Computed values

the reaction SiCl3CH3* → SiCl2CH3* + Cl* on Si-terminated tetragonal MoSi2(112) | rev-vdW-DF2 | stretched Si-Cl bond length in the TS geometry (bond breaking): 2.19 Å | rigid-slab imaginary frequency at the first-order saddle point, given as a positive number: 80 1/cm | q_Bader(ads) at the TS: -0.32 e | ZPE correction to Ea,fwd: -0.02 eV
melt-quenched amorphous InGaZnO4 (quench rate 270 K/ps), In atom (bonded to 5 O; to 6 O without the defect; 2.64 Å from the defect) at interstitial H (charge -1; as H on metal; nearest metals Ga at 1.5 Å, Zn at 2.5 Å, In at 2.6 Å, Zn at 2.9 Å and In at 3.3 Å) | r²SCAN (remark: such values missed their lab check, which had only other elements; a learned potential made the glass; usually not the lowest form at this charge) | indium-115 quadrupolar coupling C_Q: 272 MHz | EFG tensor asymmetry: 0.40